Calculated properties

PBEsol ΔSCF on r2SCAN+rVV10 geometries predicts that a C atom (bonded to 3 H and N; one of 8 alike) of intact adsorbed Hf(NMe2)4 on bare C54-phase TiSi2(001) (surface coverage 0.64 nm⁻²) (remark: not checked against measurements; the thin slab distorts; the surface is metastable, as it has a lower form) has a C 1s XPS chemical shift vs. C bonded to 3 H and N in tetrakis(dimethylamido)hafnium vapor with the work function of the adsorbate-free surface added of -1.49 eV. PBEsol ΔSCF on r2SCAN+rVV10 geometries predicts that a C atom (in C2H6Al; bonded to 3 H and Al; one of 2 alike) of the adsorbed product of the step O-H* + AlMe3 → O-AlMe2* + CH4 on a-Ta2O5 functionalized with OH at 4.7 groups/nm² (surface coverage 0.79 nm⁻²) (remark: not checked against measurements; one small patch, and a learned potential made the glass; the surface is metastable, as it has a lower form; the product may have lower forms) has a ΔEB(C 1s) relative to gaseous Me3Al (reference C bound to 3 H and Al) of -2.06 eV. r2SCAN ΔSCF on r2SCAN+rVV10 geometries predicts that a C atom (bonded to H and 2 C) of intact adsorbed hexafluoroacetylacetone (enol) on a-InGaZnO4 functionalized with OH at 6.9 groups/nm² (surface coverage 0.86 nm⁻²) (remark: not checked against measurements; one small patch, and a learned potential made the glass; the surface is metastable, as it has a lower form; at best metastable, as a reacted form is lower; a bond of the surface opens) has a chemical shift ΔEb of the C 1s binding energy relative to the C site bonded to H and 2 C in gas-phase hfacH of -2.25 eV, an initial-state part of the C 1s shift (relative to C bonded to H and 2 C in gaseous Hhfac) of -0.99 eV and a final-state (screening) part of the C 1s shift (relative to C bonded to H and 2 C in gaseous Hhfac) of -1.26 eV. r2SCAN ΔSCF on HSE06 geometries gives a C atom (bonded to 3 Si at 1.78 to 1.81 Å; 1.9 Å from the defect's centre; 1.2 Å into the 4H-SiC from the interface) at interstitial H (charge -1; 0.6 Å into the amorphous SiO2 from the interface) in a stack of SiO2 on 4H-SiC(1-100) (remark: atoms' shifts narrowly missed their lab check; one small model of the interface; the H stays a proton, with its electrons on the stack's own atoms) a C 1s binding energy shift with respect to the same atom without the defect of -3.52 eV. r2SCAN ΔSCF on r2SCAN+rVV10 geometries predicts that a C atom (in C5H7O2; bonded to H and 2 C) of reacted acetylacetone (enol) (split into C5H7O2 (on Si) and H (on O)) on amorphous SiO2 after drying, with 1.4 free OH/nm² and exposed, strained Si centers (surface coverage 0.69 nm⁻²) (remark: not checked against measurements; one small patch, and a learned potential made the glass; the surface is metastable, as it has a lower form; other products may be lower) has a C 1s core-electron binding energy shift (ΔCEBE) from the C whose bonded neighbours are H and 2 C in gas-phase H(acac) of 0.81 eV, an initial-state part of the C 1s shift (relative to C bonded to H and 2 C in gaseous Hacac) of 1.61 eV and a final-state (screening) part of the C 1s shift (relative to C bonded to H and 2 C in gaseous Hacac) of -0.80 eV. r2SCAN ΔSCF on r2SCAN+rVV10 geometries predicts that a C atom (bonded to N and 2 C, and to Ru of the surface; C-N 1.38 Å, C-C 1.42 to 1.46 Å, C-surface Ru 2.19 Å) of intact adsorbed benzotriazole on uncovered (0001) face of ruthenium (surface coverage 0.99 nm⁻²) (remark: not checked against measurements) has a core-level C 1s binding-energy shift (relative to C bonded to N and 2 C in gaseous benzotriazole, 1.38, 1.40 and 1.41 Å from its heavy neighbours, after adding the adsorbate-free surface's work function) of -0.77 eV, an initial-state part of the C 1s shift (relative to C bonded to N and 2 C in gaseous benzotriazole, 1.38, 1.40 and 1.41 Å from its heavy neighbours, after adding the adsorbate-free surface's work function) of 2.06 eV and a final-state (screening) part of the C 1s shift (relative to C bonded to N and 2 C in gaseous benzotriazole, 1.38, 1.40 and 1.41 Å from its heavy neighbours, after adding the adsorbate-free surface's work function) of -2.83 eV. PBEsol ΔSCF on r2SCAN+rVV10 geometries predicts that a C atom (in C5H7O2; bonded to H and 2 C) of reacted acetylacetone (enol) (split into C5H7O2 (on Hf) and H (on O)) on hydroxylated monoclinic HfO2(001), with 7.6 bridging OH per nm² (coverage 0.95 per nm²) (remark: not checked against measurements; other products may be lower) has a C 1s core-electron binding energy shift (ΔCEBE) from the C whose bonded neighbours are H and 2 C in gas-phase H(acac) of -1.11 eV. HSE06 ΔSCF on r2SCAN geometries gives B replacing Si complexed with O replacing C in 4H-SiC (4H polytype, charge +1, on the Si site with 4 C at 1.88 to 1.89 Å and the C site with 4 Si at 1.88 to 1.90 Å, atom: C with 1 B at 1.63 Å and 3 Si at 1.91 to 1.92 Å, 1.6 Å from the defect) (remark: such values missed their lab check) a C 1s BE shift referenced to the same crystallographic site in the pristine host of 0.52 eV and a C 1s core-level binding energy shift relative to the average over C sites in the perfect crystal of 0.49 eV.